First-principles data

When a wurtzite Al<sub>0.67</sub>Sc<sub>0.33</sub>N(0001) capacitor with Ru(0001) electrodes under short-circuit boundary conditions (8 cation planes thick, ordered alloy with zigzag chains of the rarer cation, hcp Ru strained to fit the film, abrupt single-domain model, with 1 N added for each outermost cation at its top interface, polarized toward the top interface) is calculated with RPBE on r2SCAN+rVV10 geometries (remark: not checked against measurements; includes any change in the interface's reconstruction), the energy change from the stoichiometric interface (relative to N2 at 0 K, uncorrected) is -0.40 eV per N added.